Formula  Symmetry  Case  Functional  Remark  Result
gaseous BH2N(C(CH3)(NCH3))(CH3)  -  10 Pa in 100 Pa of N2  unimolecular rate theory on ωB97M(2)//PBE0-D3(BJ)  the same calculation in ωB97M-V missed its lab check on main-group rates; faster routes may be missing  upper-limit log10 k$_{tot}$ (k$_{tot}$ in s⁻¹), single-step unimolecular dissociation, all channels, 100 °C -18.4; upper-limit log10 k$_{tot}$ (k$_{tot}$ in s⁻¹), single-step unimolecular dissociation, all channels, 200 °C -10.6; upper-limit log10 k$_{tot}$ (k$_{tot}$ in s⁻¹), single-step unimolecular dissociation, all channels, 300 °C -5.5; upper-limit log10 k$_{tot}$ (k$_{tot}$ in s⁻¹), single-step unimolecular dissociation, all channels, 400 °C -1.9
amorphous In-Ga-Zn oxide (In:Ga:Zn = 5:1:6)  -  O atom (bonded to 1 In and 2 Zn; 2.84 Å from the defect) at an O vacancy with one H 2.7 Å away (charge -1; as H on metal; the missing O was bonded to 1 In and 3 Zn; the metals nearest to the vacant site are Zn at 1.6 Å, Zn at 1.8 Å, In at 2.0 Å, Zn at 2.2 Å and Zn at 3.1 Å)  HSE06 on r²SCAN geometries  such values missed their lab check; a learned potential made the glass; it may ionize in a larger cell; metals trap two of the electrons, and in HSE06 such forms are almost never as stable as charge +1  ¹⁷O quadrupolar coupling constant C_Q -3.52 MHz
the reaction MoOF4* + B* → MoOF3* + BF* on Mo(110) precovered with 23.2 B per nm²  -  1.12 nm² cell  harmonic transition-state theory on r²SCAN+rVV10//rev-vdW-DF2  the same calculation in rev-vdW-DF2 missed its lab check on clean surfaces' barriers; the barrier may be too high, as the path starts above the reactants' lowest state; the barrier may be too low, as DFT didn't follow the whole path; DFT didn't follow the whole path; may be too fast, as any rise to the separated fragments isn't counted  log10 of the forward rate coefficient in s⁻¹ per surface site at 200 °C, for unit coverages of the reactants 2.0; log10 of the forward rate coefficient in s⁻¹ per surface site at 300 °C, for unit coverages of the reactants 3.9; log10 of the forward rate coefficient in s⁻¹ per surface site at 400 °C, for unit coverages of the reactants 5.3
monoclinic HfO2  P21/c  C on O's site next to Sn on Hf's site, on the O site with 4 Hf neighbours at a mean 2.20 Å, net spin 2 μB at charge 0 and 1 μB at charge -1, in a metastable form at charge 0  DD-r²SCAN  one charge is never the lowest (negative U)  (0/-1) thermodynamic transition level above the valence band edge 3.12 eV; (0/-1) thermodynamic transition level below the conduction band edge 3.46 eV